| compound | system | method | remark | result |
|---|---|---|---|---|
| non-crystalline In–Ga–Zn oxide with [In]:[Ga]:[Zn] = 2:1:3 | Zn atom (bonded to 4 O at 1.90 to 2.08 Å) (the higher in coupling of 2 such), defect-free, quenched sample 1 | r2SCAN with semicore states | such values missed their lab check; a learned potential made the glass | ⁶⁷Zn NQCC (C_Q) 23.3 MHz |
| a-InGaZnO4 model prepared by cooling at 3 K/ps | Zn atom (bonded to 4 O; 3.23 Å from the defect) at an O vacancy holding one H (charge -1; as H on metal; the missing O was bonded to 1 Ga and 3 Zn; nearest metals Zn at 2.0 Å, Ga at 2.0 Å, In at 2.1 Å, Zn at 2.8 Å and Ga at 2.9 Å) | HSE06 on r2SCAN geometries | such values missed their lab check; a learned potential made the glass; metals trap two of the electrons, and in HSE06 such forms are almost never as stable as charge +1 | ⁶⁷Zn NQCC (C_Q) 15.0 MHz |
| non-crystalline In-Zn oxide of metal composition In:Zn = 1:3 | Zn atom (bonded to 4 O; to 5 O without the defect; 2.22 Å from the defect) at an O vacancy (charge 0; the missing O was bonded to 2 In and 2 Zn; nearest metals Zn at 1.6 Å, In at 2.0 Å, Zn at 2.2 Å, In at 2.6 Å and Zn at 2.7 Å) | HSE06 on r2SCAN geometries | such values missed their lab check; a learned potential made the glass; it may ionize in a larger cell | ⁶⁷Zn NQCC (C_Q) -13.6 MHz |
| amorphous In-Zn oxide (In:Zn = 1:5) | Zn atom (bonded to 4 O; 3.88 Å from the defect) at an O vacancy (charge 0; the missing O was bonded to 1 In and 3 Zn; nearest metals Zn at 1.6 Å, Zn at 1.7 Å, In at 2.2 Å, Zn at 2.6 Å and Zn at 3.1 Å) | DFT (r2SCAN) | such values missed their lab check; a learned potential made the glass; the sign means little, as η is near 1 | ⁶⁷Zn NQCC (C_Q) 15.3 MHz; asymmetry η_Q of the quadrupole coupling tensor 0.96 |
| non-crystalline In-Zn oxide of metal composition In:Zn = 1:1 | Zn atom (bonded to 4 O; 2.66 Å from the defect) at interstitial H (charge -1; as H on metal; nearest metals Zn at 1.6 Å, In at 1.9 Å, Zn at 2.4 Å, Zn at 2.7 Å and In at 2.8 Å) | HSE06 on r2SCAN geometries | such values missed their lab check; a learned potential made the glass; usually not the lowest form at this charge; the sign means little, as η is near 1 | ⁶⁷Zn NQCC (C_Q) -16.2 MHz |
| amorphous In-Ga-Zn oxide (In:Ga:Zn = 3:1:2) | Zn atom (bonded to 5 O at 1.94 to 2.29 Å), defect-free, quenched sample 2 | LAK on r2SCAN geometries | such values missed their lab check; a learned potential made the glass | ⁶⁷Zn NQCC (C_Q) 26.4 MHz |
| amorphous In-Ga-Zn oxide (In:Ga:Zn = 2:1:1) | Zn atom (bonded to 4 O at 1.90 to 2.16 Å), defect-free, quenched sample 5 | DFT (r2SCAN) | such values missed their lab check; a learned potential made the glass | ⁶⁷Zn NQCC (C_Q) -26.2 MHz; asymmetry η_Q of the quadrupole coupling tensor 0.69 |
| amorphous In-Ga-Zn oxide (In:Ga:Zn = 1:3:2) | Zn atom (bonded to 4 O at 1.93 to 2.05 Å) (the lower in coupling of 2 such), defect-free, quenched sample 2 | HSE06 on r2SCAN geometries | such values missed their lab check; a learned potential made the glass | ⁶⁷Zn NQCC (C_Q) -21.1 MHz |
| non-crystalline Ga-Zn oxide of metal composition Ga:Zn = 1:5 | Zn atom (bonded to 4 O; 3.38 Å from the defect) at an O vacancy (charge 0; the missing O was bonded to 2 Ga and 1 Zn; nearest metals Ga at 1.4 Å, Ga at 1.6 Å, Zn at 1.7 Å, Zn at 3.3 Å and Zn at 3.4 Å) | LAK on r2SCAN geometries | such values missed their lab check; a learned potential made the glass | ⁶⁷Zn NQCC (C_Q) 15.5 MHz |
| amorphous In-Ga-Zn oxide (In:Ga:Zn = 1:1:4) | Zn atom (bonded to 4 O; 3.45 Å from the defect) at an O vacancy (charge 0; the missing O was bonded to 2 In and 2 Zn; nearest metals In at 1.8 Å, In at 2.2 Å, Zn at 2.4 Å, Zn at 3.0 Å and Zn at 3.4 Å) | HSE06 on r2SCAN geometries | such values missed their lab check; a learned potential made the glass; it may ionize in a larger cell | ⁶⁷Zn NQCC (C_Q) 9.9 MHz |
| non-crystalline In–Ga–Zn oxide with [In]:[Ga]:[Zn] = 4:2:3 | Zn atom (bonded to 5 O at 1.96 to 2.16 Å), defect-free, quenched sample 4 | DFT (r2SCAN) | such values missed their lab check; a learned potential made the glass | ⁶⁷Zn NQCC (C_Q) -24.1 MHz; asymmetry η_Q of the quadrupole coupling tensor 0.41 |
| non-crystalline In–Ga–Zn oxide with [In]:[Ga]:[Zn] = 1:3:6 | Zn atom (bonded to 5 O; 3.16 Å from the defect) at an O vacancy (charge +2; the missing O was bonded to 1 In, 1 Ga and 1 Zn; nearest metals Ga at 2.3 Å, Zn at 2.4 Å, In at 2.5 Å, Ga at 2.7 Å and Zn at 3.2 Å) | HSE06 on r2SCAN geometries | such values missed their lab check; a learned potential made the glass | ⁶⁷Zn NQCC (C_Q) 17.3 MHz |
| non-crystalline In–Ga–Zn oxide with [In]:[Ga]:[Zn] = 5:1:6 | Zn atom (bonded to 4 O; 3.30 Å from the defect) at an O vacancy (charge 0; the missing O was bonded to 3 In and 1 Zn; nearest metals In at 1.5 Å, Zn at 1.8 Å, In at 2.3 Å, In at 2.9 Å and Zn at 3.3 Å) | DFT (r2SCAN) | such values missed their lab check; a learned potential made the glass | ⁶⁷Zn NQCC (C_Q) 18.5 MHz; asymmetry η_Q of the quadrupole coupling tensor 0.57 |
| non-crystalline In–Ga–Zn oxide with [In]:[Ga]:[Zn] = 1:1:2 | Zn atom (bonded to 5 O; 2.59 Å from the defect) at interstitial H (charge +1; as a hydroxyl; nearest metals Ga at 2.4 Å, Zn at 2.6 Å, Zn at 2.8 Å, Ga at 2.8 Å and In at 3.0 Å) | DFT (r2SCAN) | such values missed their lab check; a learned potential made the glass | ⁶⁷Zn NQCC (C_Q) -20.3 MHz; asymmetry η_Q of the quadrupole coupling tensor 0.76 |
| non-crystalline In–Ga–Zn oxide with [In]:[Ga]:[Zn] = 2:1:2 | Zn atom (bonded to 4 O; 3.29 Å from the defect) at an O vacancy holding one H (charge -1; as H on metal; the missing O was bonded to 2 In and 2 Zn; nearest metals Zn at 2.0 Å, In at 2.1 Å, In at 2.3 Å, Zn at 2.4 Å and Ga at 2.7 Å) | LAK on r2SCAN geometries | such values missed their lab check; a learned potential made the glass; it may ionize in a larger cell; metals trap two of the electrons, and in HSE06 such forms are almost never as stable as charge +1 | ⁶⁷Zn NQCC (C_Q) 19.8 MHz |
| non-crystalline In-Zn oxide of metal composition In:Zn = 1:2 | Zn atom (bonded to 4 O; 2.45 Å from the defect) at interstitial H (charge +1; as a hydroxyl; nearest metals Zn at 2.3 Å, Zn at 2.4 Å, In at 2.4 Å, Zn at 2.4 Å and In at 2.8 Å) | DFT (r2SCAN) | such values missed their lab check; a learned potential made the glass | ⁶⁷Zn NQCC (C_Q) -26.9 MHz; asymmetry η_Q of the quadrupole coupling tensor 0.51 |
| non-crystalline In–Ga–Zn oxide with [In]:[Ga]:[Zn] = 1:2:1 | Zn atom (bonded to 4 O; 2.44 Å from the defect) at interstitial H (charge +1; as a hydroxyl; nearest metals Ga at 2.3 Å, Zn at 2.4 Å, Ga at 2.5 Å, Zn at 2.7 Å and Ga at 2.9 Å) | HSE06 on r2SCAN geometries | such values missed their lab check; a learned potential made the glass | ⁶⁷Zn NQCC (C_Q) 21.7 MHz |